First-principles data

Formula	Space group	Case	Method	Remark	Result
ordered Al0.5Ga0.5P0.25As0.5Sb0.25	No. 1	-	GFN1-xTB (tight binding)	-	longitudinal sound speed in the polycrystalline material 4.827 km s⁻¹; transverse sound velocity vt of the polycrystalline aggregate 2.556 km s⁻¹; elastic Debye temperature θD 297.0 K
Hf2Sn2O	No. 164	-	HSE06	-	softest optical mode frequency at q = 0 (negative if unstable) 38.09 cm^-1
magnesium aluminate spinel	No. 227	+2.4% uniaxial strain parallel to [111]	rigid-ion Morse (force field)	-	strain energy per atom 5.124 meV per atom; σ (uniaxial, tension positive) 7.359 GPa
MgFePt2	No. 123	(001) in-plane biaxial strain of +1%, no out-of-plane cell relaxation	EAM (force field)	doubtful: it relaxed to a cell whose proportions differ from the given one's by over 8%	softest optical mode frequency at q = 0 (negative if unstable) 68.22 cm^-1
Al3AsSb2	No. 119	-1.5% uniaxial strain parallel to [001]	HSE06	-	computed min. direct gap 1.600 eV
MnZn3Se4	No. 111	-	PBEsol	-	elastic Debye temperature θD 250.9 K
Pt2Mo-type VNi2	Immm	-2.4% biaxial strain in the (001) plane, other dimensions held	PET-OMAD-S (machine-learned potential)	without LO-TO splitting	ω_max(Γ) 306 cm^-1
Zn2HgGe3As6	No. 5	-	r²SCAN	-	DOS near EF (about ±0.4 eV) 0.104 states/eV per atom
tetragonal YOF	P4/nmm	+4.5% shear strain between [110] and [001]	PBEsol	-	strain energy per atom 2.866 meV per atom; shear stress 1.550 GPa
YScIn2N4	No. 123	under biaxial strain of +2.4% in the (001) plane	HSE06	-	computed band-gap energy 0.61 eV
Ni2CuAl	No. 225	-	EAM (force field)	without LO-TO splitting	ω_max(Γ) 292 cm^-1
W3Mo5	Im-3m	-	PET-OMAD-S (machine-learned potential)	-	mean atomic volume 15.5 Å³ per atom